Crystal, Method, Remark, Energy of reaction with all species adsorbed separately [eV]
Al(N(CH3)2)(ads) → Al(ads) + N(CH3)2(ads) on Mo(111), RPBE//rev-vdW-DF2, this method puts whole depositions too far uphill, 0.16
reaction MoOCl4* + SiCl3* → MoOCl3* + SiCl4* on Si-terminated hexagonal MoSi2(10-11), rev-vdW-DF2, this method puts whole depositions too far uphill, -0.03